{"compound": "Sn4PbSi3", "space_group": "Pmm2", "method": "r²SCAN", "remark": "doubtful", "near-Fermi-level density of states (DOS, window half-width ≈ 0.2 eV) [states/eV per atom]": 0.078}
{"compound": "As1 Nb1 P1 Ta1", "space_group": "Imm2", "method": "GGA-PBEsol", "remark": "doubtful: the average over energy may be far from the value at the Fermi level itself, and can even change the other way", "near-Fermi-level density of states (DOS, window half-width ≈ 0.2 eV) [states/eV per atom]": 0.166}
{"compound": "Ba2MnVO6", "space_group": "Pmm2", "method": "GGA-PBEsol", "near-Fermi-level density of states (DOS, window half-width ≈ 0.2 eV) [states/eV per atom]": 0.213, "spin polarization ratio near the Fermi energy [%]": 4.70, "highest spin moment of any atom [Bohr magnetons]": 2.845}
{"compound": "Ag₂S (silver sulfide)", "space_group": "P6₃/mmc", "method": "GGA-PBEsol", "remark": "doubtful", "near-Fermi-level density of states (DOS, window half-width ≈ 0.2 eV) [states/eV per atom]": 0.121}
{"compound": "As2 I2 Nb1 Sb1", "space_group": "P6̄m2", "method": "rSCAN", "near-Fermi-level density of states (DOS, window half-width ≈ 0.2 eV) [states/eV per atom]": 0.600}
{"compound": "Hg4 S3 Se1", "space_group": "R3̄m", "system": "at 1.5 GPa", "method": "GGA-PBE", "near-Fermi-level density of states (DOS, window half-width ≈ 0.2 eV) [states/eV per atom]": 0.434}
{"compound": "WRuO4", "space_group": "Cmmm", "method": "GGA-PBEsol", "near-Fermi-level density of states (DOS, window half-width ≈ 0.2 eV) [states/eV per atom]": 0.454}
{"compound": "Ni₄Pt₂Si₃ (nickel platinum silicide)", "space_group": "Amm2", "method": "GGA-PBEsol", "near-Fermi-level density of states (DOS, window half-width ≈ 0.2 eV) [states/eV per atom]": 0.244}
{"compound": "Ni1 Sb1 Se4", "space_group": "P2/m", "method": "GGA-PBEsol", "near-Fermi-level density of states (DOS, window half-width ≈ 0.2 eV) [states/eV per atom]": 0.479}
{"compound": "VWN2", "space_group": "Amm2", "method": "GGA-PBE", "near-Fermi-level density of states (DOS, window half-width ≈ 0.2 eV) [states/eV per atom]": 0.484}
{"compound": "Zr2Nb3CN4", "space_group": "Immm", "system": "-1% biaxial strain in the (001) plane", "method": "GGA-PBE", "remark": "doubtful: the k-mesh, or the interpolation on it, may be too coarse", "near-Fermi-level density of states (DOS, window half-width ≈ 0.2 eV) [states/eV per atom]": 0.414}
{"compound": "Cr-Mn-Bi compound CrMnBi₂", "space_group": "Pnnm", "method": "LDA", "near-Fermi-level density of states (DOS, window half-width ≈ 0.2 eV) [states/eV per atom]": 0.689, "spin polarization ratio near the Fermi energy [%]": 15.01, "highest spin moment of any atom [Bohr magnetons]": 3.066}